Calculated properties

wurtzite BeTe (P63mc)
functional: evGW0 from r2SCAN
minimum vertical QP gap in eigenvalue-only self-consistent GW with fixed W (evGW0): 4.16 eV
experimental value: BeTe (F-43m): smallest direct gap = 4.1 eV (298 K)